With DFT (r2SCAN), we obtain for Ru at the coincidence interface of Mo(110) with N-terminated TiN(111) (substituting on the most open Mo site, one solute atom per 0.98 nm², matched at 14:13 surface cells, rotated by 0.8°, TiN strained by 0.2% and -2.7%) (remark: not checked against measurements; an idealized interface, with no sites tried inside the TiN) a solute binding energy relative to a substitutional site in bulk Mo, negative if bound of -0.34 eV.
With RPBE, we obtain for P at the Mo(110)/TaN(0001) coincidence interface with N-terminated WC-type TaN (1.05 nm² of interface per solute atom, surface cell ratio 15:14, relative rotation 0.4°, residual TaN strain 1.4% / -0.7%) (remark: not checked against measurements; an idealized interface, with no sites tried inside the TaN) a min E_seg vs. substitutional solute in bulk Mo (E_seg < 0: segregation favored) of -0.55 eV.
With RPBE, we obtain for Ir at the Σ5 (310)/[001] symmetric tilt GB in body-centred cubic Mo (one impurity atom per 0.78 nm²) (remark: the same calculation in r2SCAN missed its lab check) a min E_seg vs. substitutional solute in bulk Mo (E_seg < 0: segregation favored) of -0.81 eV.